CuNiS4, P atom occupying a S lattice site (site 2 of 2) in a sheet, 1 of 24 replaced by HSE12 -> work function φ 5.36 eV
ZnRhHfSc (space group #99), (1 1 0) slab, slab thickness = 6.9 Å by PBEsol -> work function φ 3.98 eV
MoNbN (space group #129), (1 0 0) slab, slab thickness = 9.2 Å by HSE06 -> work function φ 3.67 eV
Zn2AuLaSi (space group #44), (1 0 0) slab, slab thickness = 12.7 Å by r2SCAN+SOC -> work function φ 3.84 eV
AsP (space group C2/m), sheet, 5 layers by rVV10 -> work function φ 4.49 eV
SnHf2 (space group #139), (0 0 1) slab, slab thickness = 9.6 Å by PBEsol -> work function φ 3.92 eV
AlFe2, thin (0001)-oriented layer, ~10 Å slab cut parallel to the {111} planes of the cubic parent structure by PBEsol -> work function φ 3.93 eV
Ca3Cu2O4Br2 (space group I4/mmm), sheet, 1 layer by r2SCAN+D3(BJ)-ATM -> work function φ 5.72 eV
PtCo5Mn6 (space group #71), (0 0 1) slab, slab thickness = 12.1 Å by HSE06 (remark: doubtful: the cells may be in different spin or electronic states, so their differences needn't come from the stated change) -> work function φ 4.02 eV
PdPtFe3Mn, thin (110)-oriented layer, approximately 8 Å thick, indexed in the ordered unit cell, with Ti on the outermost Mn sites by r²SCAN (remark: doubtful) -> work function φ 4.69 eV
Co4Fe (space group #87), (1 0 0) slab, slab thickness = 9.4 Å by HSE06 -> work function φ 4.04 eV
InAl5 (space group P4/mmm), (110) surface, 8.3 Å film by r²SCAN -> work function φ 4.28 eV
Zn2AuMg (space group #119), (1 0 0) slab, slab thickness = 12.2 Å by PBEsol -> work function φ 4.19 eV
Pt2TiZrSi2 (space group #26), (0 1 0) slab, slab thickness = 7.4 Å by PBEsol -> work function φ 4.00 eV
Sn2Au3Pd4 (space group #12), (0 1 0) slab, slab thickness = 8.3 Å by WC -> work function φ 4.73 eV
SnWS4 (space group #59), two-dimensional (2D) nanosheet, 1-layer by r2SCAN+rVV10+SOC -> work function φ 6.05 eV